We ran DFT-r2SCAN on Pt2RhAl (Fmmm) and found that its field gradient Vzz (Rh) is -3.33 ×10²¹ V/m², its field gradient's asymmetry (Rh) is 0.19, its field gradient Vzz (Al) is -1.82 ×10²¹ V/m², its field gradient's asymmetry (Al) is 0.10, its quadrupole coupling size (Al) is 6.46 MHz and its highest NQR line (Al) is 1.93 MHz. When CaSn$_5$ (Immm, orthorhombic) is calculated with DFT-r2SCAN, the field gradient Vzz (Ca) is 1.30 ×10²¹ V/m², the field gradient's asymmetry (Ca) is 0.71, the quadrupole coupling size (Ca) is 1.28 MHz and the highest NQR line (Ca) is 0.259 MHz. We ran DFT-r2SCAN on Ca2Ni5C3 (P4/mbm) and found that its field gradient Vzz (Ca) is 1.39 ×10²¹ V/m², its field gradient's asymmetry (Ca) is 0.54, its quadrupole coupling size (Ca) is 1.37 MHz and its highest NQR line (Ca) is 0.285 MHz. When Ni3Sb4O6F6 (I-43m) is calculated with r2SCAN+U, the field gradient Vzz (F) is 9.59 ×10²¹ V/m² and the field gradient's asymmetry (F) is 0.00. We ran r2SCAN+rVV10 on In2SnTe4 (I-4) and found that its field gradient Vzz (Sn) is 7.09 ×10²¹ V/m², its field gradient's asymmetry (Sn) is 0.00, its field gradient Vzz (Te) is -20.9 ×10²¹ V/m² and its field gradient's asymmetry (Te) is 0.80. We ran r2SCAN+U on knebelite (MnFeSiO$_4$) and found that its field gradient Vzz (Si) is 1.49 ×10²¹ V/m² and its field gradient's asymmetry (Si) is 0.98. We ran DFT-r2SCAN on Sr$_3$Cu$_2$Ge$_4$ (C2/m, monoclinic) and found that its field gradient Vzz (Cu) is 4.82 ×10²¹ V/m², its field gradient's asymmetry (Cu) is 0.06, its quadrupole coupling size (Cu) is 25.7 MHz and its highest NQR line (Cu) is 12.8 MHz. We ran r2SCAN+rVV10 on TlNpH$_2$Br$_8$ (P$\bar{1}$, triclinic) and found that its field gradient Vzz (Tl) is -7.92 ×10²¹ V/m², its field gradient's asymmetry (Tl) is 0.31, its field gradient Vzz (H) is 1.67 ×10²¹ V/m², its field gradient's asymmetry (H) is 0.02, its quadrupole coupling size (H) is 0.115 MHz and its highest NQR line (H) is 0.087 MHz. When TlCeBr$_4$ (C2/c, monoclinic) is calculated with r2SCAN+U, the field gradient Vzz (Tl) is -5.04 ×10²¹ V/m² and the field gradient's asymmetry (Tl) is 0.00. We ran DFT-r2SCAN on VNiPd$_{14}$ (P4/mmm, tetragonal) and found that its field gradient Vzz (V) is -1.59 ×10²¹ V/m², its field gradient's asymmetry (V) is 0.00, its quadrupole coupling size (V) is 2.00 MHz, its highest NQR line (V) is 0.429 MHz, its field gradient Vzz (Ni) is 8.06 ×10²¹ V/m² and its field gradient's asymmetry (Ni) is 0.00. We ran DFT-r2SCAN on Ti$_8$NiRh$_3$ (P4/mmm, tetragonal) and found that its field gradient Vzz (Ni) is -1.85 ×10²¹ V/m², its field gradient's asymmetry (Ni) is 0.00, its quadrupole coupling size (Ni) is 7.24 MHz and its highest NQR line (Ni) is 3.62 MHz. We ran DFT-r2SCAN on AcRe$_2$O$_8$Br (C2/m, monoclinic) and found that its field gradient Vzz (Ac) is 14.3 ×10²¹ V/m², its field gradient's asymmetry (Ac) is 0.13, its field gradient Vzz (Re) is -1.10 ×10²¹ V/m², its field gradient's asymmetry (Re) is 0.20, its quadrupole coupling size (Re) is 51.4 MHz and its highest NQR line (Re) is 15.3 MHz. We ran DFT-r2SCAN on V6Ge2B (P-62m) and found that its field gradient Vzz (Ge) is 11.5 ×10²¹ V/m², its field gradient's asymmetry (Ge) is 0.01, its quadrupole coupling size (Ge) is 54.5 MHz, its highest NQR line (Ge) is 9.09 MHz, its field gradient Vzz (B) is -0.11 ×10²¹ V/m² and its field gradient's asymmetry (B) is 0.04. We ran DFT-r2SCAN on Ca$_3$NiCu$_8$ (R$\bar{3}$m, rhombohedral) and found that its field gradient Vzz (Ni) is -3.50 ×10²¹ V/m², its field gradient's asymmetry (Ni) is 0.00, its quadrupole coupling size (Ni) is 13.7 MHz and its highest NQR line (Ni) is 6.86 MHz. When RbLuGeS$_3$ (P2$_1$/m, monoclinic) is calculated with r2SCAN+rVV10, the field gradient Vzz (Rb) is -4.51 ×10²¹ V/m², the field gradient's asymmetry (Rb) is 0.49, the quadrupole coupling size (Rb) is 14.6 MHz, the highest NQR line (Rb) is 7.56 MHz, the field gradient Vzz (Lu) is 2.18 ×10²¹ V/m² and the field gradient's asymmetry (Lu) is 0.47. When epsilon-Cu$_3$Sb (Pmmn, orthorhombic) is calculated with DFT-r2SCAN, the field gradient Vzz (Sb) is 9.51 ×10²¹ V/m², the field gradient's asymmetry (Sb) is 0.44, the quadrupole coupling size (Sb) is 125 MHz and the highest NQR line (Sb) is 36.1 MHz. When BaAs2O6 (P63/mcm) is calculated with DFT-r2SCAN, the field gradient Vzz (Ba) is -21.0 ×10²¹ V/m², the field gradient's asymmetry (Ba) is 0.00, the quadrupole coupling size (Ba) is 120 MHz, the highest NQR line (Ba) is 60.0 MHz, the field gradient Vzz (As) is 0.78 ×10²¹ V/m² and the field gradient's asymmetry (As) is 0.00. We ran DFT-r2SCAN on Ba$_2$PdAuAl$_4$ (Amm2, orthorhombic) and found that its field gradient Vzz (Pd) is 5.81 ×10²¹ V/m², its field gradient's asymmetry (Pd) is 0.27, its quadrupole coupling size (Pd) is 92.7 MHz and its highest NQR line (Pd) is 27.4 MHz. When KSn(C$_2$O$_4$)F (P2$_1$/c, monoclinic) is calculated with r2SCAN+rVV10, the field gradient Vzz (F) is 8.10 ×10²¹ V/m² and the field gradient's asymmetry (F) is 0.32. When SrLa$_3$NiCoO$_8$ (Pm, monoclinic) is calculated with r2SCAN+U, the field gradient Vzz (Sr) is -3.95 ×10²¹ V/m², the field gradient's asymmetry (Sr) is 0.04, the quadrupole coupling size (Sr) is 29.2 MHz, the highest NQR line (Sr) is 4.86 MHz, the field gradient Vzz (Ni) is 3.34 ×10²¹ V/m² and the field gradient's asymmetry (Ni) is 0.02. We ran r2SCAN+U on HoMnO3 (P63cm) and found that its field gradient Vzz (Mn) is 0.94 ×10²¹ V/m², its field gradient's asymmetry (Mn) is 0.34, its quadrupole coupling size (Mn) is 7.53 MHz and its highest NQR line (Mn) is 2.21 MHz. We ran r2SCAN+rVV10 on Ti$_3$IrSe$_8$ (R$\bar{3}$m, rhombohedral) and found that its field gradient Vzz (Ti) is -3.15 ×10²¹ V/m², its field gradient's asymmetry (Ti) is 0.65, its quadrupole coupling size (Ti) is 18.8 MHz and its highest NQR line (Ti) is 3.85 MHz. When CaAg$_3$Zn$_2$ (P6$_3$/mmc, hexagonal) is calculated with DFT-r2SCAN, the field gradient Vzz (Ca) is -0.80 ×10²¹ V/m², the field gradient's asymmetry (Ca) is 0.00, the quadrupole coupling size (Ca) is 0.791 MHz, the highest NQR line (Ca) is 0.169 MHz, the field gradient Vzz (Zn) is 4.22 ×10²¹ V/m² and the field gradient's asymmetry (Zn) is 0.00. We ran r2SCAN+rVV10 on Ba$_2$HfTe$_4$ (P2$_1$/m, monoclinic) and found that its field gradient Vzz (Hf) is 8.90 ×10²¹ V/m², its field gradient's asymmetry (Hf) is 0.18, its quadrupole coupling size (Hf) is 725 MHz and its highest NQR line (Hf) is 155 MHz. When Ba2Sr6IrPt (Fm-3m) is calculated with DFT-r2SCAN, the field gradient Vzz (Ba) is 0.00 ×10²¹ V/m², the field gradient Vzz (Sr) is -9.19 ×10²¹ V/m², the field gradient's asymmetry (Sr) is 0.00, the quadrupole coupling size (Sr) is 67.8 MHz, the highest NQR line (Sr) is 11.3 MHz and the field gradient Vzz (Ir) is 0.00 ×10²¹ V/m². We ran DFT-r2SCAN on Sc$_2$Rh$_3$In$_2$ (R$\bar{3}$m, rhombohedral) and found that its field gradient Vzz (Sc) is 2.64 ×10²¹ V/m², its field gradient's asymmetry (Sc) is 0.00, its quadrupole coupling size (Sc) is 14.1 MHz, its highest NQR line (Sc) is 3.01 MHz, its field gradient Vzz (In) is -11.1 ×10²¹ V/m² and its field gradient's asymmetry (In) is 0.00. We ran DFT-r2SCAN on Ba$_4$AgTi$_3$O$_{12}$ (Im$\bar{3}$m, cubic) and found that its field gradient Vzz (Ag) is 0.00 ×10²¹ V/m², its field gradient Vzz (Ba) is 2.66 ×10²¹ V/m², its field gradient's asymmetry (Ba) is 0.00, its quadrupole coupling size (Ba) is 15.2 MHz, its highest NQR line (Ba) is 7.60 MHz and its field gradient Vzz (Ti) is -0.28 ×10²¹ V/m². When LaPt$_3$Al$_2$ (P6/mmm, hexagonal) is calculated with DFT-r2SCAN, the field gradient Vzz (La) is 2.54 ×10²¹ V/m², the field gradient's asymmetry (La) is 0.00, the quadrupole coupling size (La) is 12.6 MHz, the highest NQR line (La) is 2.71 MHz, the field gradient Vzz (Al) is -2.52 ×10²¹ V/m² and the field gradient's asymmetry (Al) is 0.00. When La$_2$ZrN$_2$Te$_2$ (I4/mmm, tetragonal) is calculated with DFT-r2SCAN, the field gradient Vzz (La) is 7.54 ×10²¹ V/m², the field gradient's asymmetry (La) is 0.00, the quadrupole coupling size (La) is 37.6 MHz, the highest NQR line (La) is 8.05 MHz, the field gradient Vzz (Zr) is 27.0 ×10²¹ V/m² and the field gradient's asymmetry (Zr) is 0.00. We ran r2SCAN+rVV10 on C$_{16}$H$_{16}$CaO$_5$S (Cmc2$_1$, orthorhombic) and found that its field gradient Vzz (Ca) is -1.44 ×10²¹ V/m², its field gradient's asymmetry (Ca) is 0.79, its quadrupole coupling size (Ca) is 1.42 MHz, its highest NQR line (Ca) is 0.285 MHz, its field gradient Vzz (S) is -20.4 ×10²¹ V/m² and its field gradient's asymmetry (S) is 0.42. We ran DFT-r2SCAN on Sc4Te3Se (Cmmm) and found that its field gradient Vzz (Se) is 2.06 ×10²¹ V/m² and its field gradient's asymmetry (Se) is 0.03. When Ba$_2$MgZn (P4/mmm, tetragonal) is calculated with DFT-r2SCAN, the field gradient Vzz (Ba) is -0.18 ×10²¹ V/m², the field gradient's asymmetry (Ba) is 0.00, the quadrupole coupling size (Ba) is 1.02 MHz, the highest NQR line (Ba) is 0.508 MHz, the field gradient Vzz (Mg) is -0.03 ×10²¹ V/m² and the field gradient Vzz (Zn) is 0.25 ×10²¹ V/m².